## Hf$_2$Ge [I4/mcm, tetragonal], $\mathrm{Cu_{Ge}}$, 1-in-8 replacement
r2SCAN+SOC results
remark: doubtful: it includes the strain energy of another functional's geometry
ΔE$_{sub}$: 1.98 eV

## Ruddlesden-Popper Ba$_2$ZrO$_4$ [I4/mmm, tetragonal], $\mathrm{Pb_{Zr}}$, 1-in-5 replacement
r2SCAN+rVV10 results
ΔE$_{sub}$: 8.08 eV

## high-temperature hexagonal BaAl$_2$O$_4$, $\mathrm{H_{O}}$ (5-fold site), 1-in-24 replacement
vdW-DF2 results
remark: doubtful: it includes the strain energy of another functional's geometry
ΔE$_{sub}$: 6.84 eV

## AgInTe$_2$ [I$\bar{4}$2d, tetragonal], $\mathrm{Cd_{Ag}}$, 1-in-8 replacement
DFT-PBEsol results
ΔE$_{sub}$: 0.18 eV

## MgZn3S2Te2 [Pm], P substituting for S (next to 1 Mg and 3 Zn), 1 in 8
DFT-r2SCAN results
ΔE$_{sub}$: 2.11 eV

## 2H-BaNiO3 [P63/mmc, #194], palladium substituting for nickel, site fraction 1/6
DFT-r2SCAN results
ΔE$_{sub}$: 1.49 eV

## γ-Ti$_3$O$_5$ [C2/c, monoclinic], $\mathrm{B_{O}}$ (site 1 of 3), 1-in-20 replacement
SevenNet-0 (machine-learned potential) results
ΔE$_{sub}$: 6.56 eV

## WMoO$_4$ [C2/m, monoclinic], $\mathrm{In_{Mo}}$, 1-in-6 replacement
PET-OMAD-S (machine-learned potential) results
ΔE$_{sub}$: 1.85 eV

## Ti4ZnInN2 [P-6m2], C substituting for N, 1 in 8
SevenNet-l3i5 (machine-learned potential) results
ΔE$_{sub}$: 1.67 eV

## Sr$_3$Ag$_2$Zn$_2$P$_4$ [P$\bar{3}$m1, trigonal], $\mathrm{Te_{P}}$ (3-fold site), 1-in-12 replacement
vdW-DF2 results
remark: doubtful: it includes the strain energy of another functional's geometry
ΔE$_{sub}$: 0.46 eV

## AgCuIn$_4$ [Fmmm, orthorhombic], $\mathrm{Pt_{Cu}}$, 1-in-4 replacement
MACE-MPA-0 (machine-learned potential) results
ΔE$_{sub}$: -1.34 eV

## Hf$_4$TiC$_2$N$_3$ [Immm, orthorhombic], $\mathrm{P_{C}}$, 1-in-6 replacement
DFT-HSE06 results
remark: doubtful: it includes the strain energy of another functional's geometry
ΔE$_{sub}$: 1.85 eV

## Ca$_2$NiSn$_2$ [C2/m, monoclinic], $\mathrm{As_{Sn}}$ (9-fold site), 1-in-12 replacement
PET-MAD-S 1.6 (machine-learned potential) results
ΔE$_{sub}$: -1.08 eV

## Ba$_3$Cu$_4$P$_4$ [P$\bar{3}$m1, trigonal], $\mathrm{Zr_{Ba}}$ (site 2 of 2), 1-in-9 replacement
AM05 results
remark: doubtful: it includes the strain energy of another functional's geometry
ΔE$_{sub}$: 0.37 eV

## TiHf4NbC6 [P3m1], V substituting for Hf (site 1 of 4), 1 in 16
DFT (LDA) results
remark: doubtful: it includes the strain energy of another functional's geometry
ΔE$_{sub}$: 1.68 eV

## Fr$_2$TaCl$_6$ [Fm$\bar{3}$m, cubic], $\mathrm{Br_{Cl}}$, 1-in-24 replacement
DFT-r2SCAN results
ΔE$_{sub}$: 0.44 eV